Compound	Space group	Theory	Result	measured
triclinic Li₂SeCl₆	P1, no. 1	r2SCAN+rVV10	mass density 2.51 g/cm³; cohesive energy 2.73 eV per atom	-
trigonal Mg₅SrSb₄	P-3m1, no. 164	r2SCAN+rVV10	mass density 4.14 g/cm³; formation energy with respect to competing phases 8 meV per atom; cohesive energy 2.92 eV per atom	-
monoclinic Bi₂PbAgK₄	Pm, no. 6	r2SCAN+rVV10	mass density 5.04 g/cm³; cohesive energy 2.28 eV per atom; N(EF) 0.114 per eV per atom	-
D022 zirconium trialuminide	-	r2SCAN	mass density 4.09 g/cm³; formation energy with respect to competing phases 33 meV per atom; cohesive energy 4.61 eV per atom; N(EF) 0.31 per eV per atom	ZrAl3 (tetragonal, I4/mmm): density = 4.1 g/cm³
monoclinic SbF₃ (antimony trifluoride)	C2, no. 5	r2SCAN+rVV10	mass density 4.47 g/cm³; formation energy with respect to competing phases 38 meV per atom; cohesive energy 3.84 eV per atom	SbF3 (Ama2): density = 4.38 g/cm³, cohesive energy = 3.66 eV per atom (heats of formation)
rhombohedral TbK₂RbCl₆	R3, no. 146	r2SCAN	mass density 2.65 g/cm³; formation energy with respect to competing phases 19 meV per atom	-
cubic BeRb₂SiO₄	F-43m, no. 216	LDA	mass density 4.37 g/cm³	-
trigonal SnKSb	P3m1, no. 156	r2SCAN+rVV10	mass density 4.30 g/cm³; formation energy with respect to competing phases 13 meV per atom; cohesive energy 2.81 eV per atom	-